formula & symmetry & case & method & remark & result & measured \\
\hline
BiSbSTe2 & R3m & sheet, 2 layers & LDA & doubtful & EA 4.37 eV & - \\
Li$_2$TaSbO$_6$ & R$\bar{3}$ & - & PBE & - & formation energy from the elements -2.15 eV atom⁻¹ & - \\
cadmium zinc oxide CdZn$_3$O$_4$ & Cm & - & PBEsol & - & formation energy from the elements -1.33 eV atom⁻¹ & - \\
lead germanide PbGe & F$\bar{4}$3m & - & PBE & - & near-Fermi-level density of states (DOS, window half-width ≈ 0.4 eV) 0.204 states/eV per atom & - \\
Nb4CrN5 & I4/mmm & (001) surface, 11.0 Å film & vdW-DF-cx & not the ground state & total magnetic moment per atom 0.30 μB per atom & - \\
PbFCl-type zirconium oxysulfide & - & neutral missing O atom (V$_\text{O}$), 24-atom cell & PBE & - & average outward displacement of the defect's nearest neighbors 0.028 Å; largest host-atom relaxation distance 0.063 Å & - \\
zinc telluride & - & (10$\bar{1}$0) thin film, about 7 Å thick & r²SCAN & - & EA 3.15 eV & - \\
cubic aluminum arsenide(110) slab & - & 12.2 Å film & PBE & - & EA 4.29 eV & AlAs (F-43m): electron affinity = 3.5 eV (300 K) \\
scandium aluminum arsenide ScAl$_2$As$_3$ & P$\bar{6}$m2 & neutral missing Sc atom (V$_\text{Sc}$), 24-atom cell & PBEsol & - & average outward displacement of the defect's nearest neighbors 0.021 Å; largest host-atom relaxation distance 0.087 Å & - \\
ScCuSi & P31m & Ti substituting for Sc, 1 in 9 & r2SCAN+D3(BJ)-ATM & - & near-Fermi-level density of states (DOS, window half-width ≈ 0.4 eV) 0.247 states/eV per atom & - \\
silver lead gold antimonide Ag$_3$Pb$_3$AuSb & Pmm2 & - & PBEsol & - & cell volume per atom 23.8 Å^3/atom & - \\
rhombohedral boron nitride & - & ultrathin sheet, 4 layers & r2SCAN+rVV10 & - & energy of cleavage 0.42 J/m² & - \\